Computed values

crystal; system; functional; largest Cl-Nb-S angle [degrees]
gaseous NbCl4(SMe)⁻; doublet, anion of: tetrachloro(methanethiolato)niobium; ωB97X-D3(BJ); 115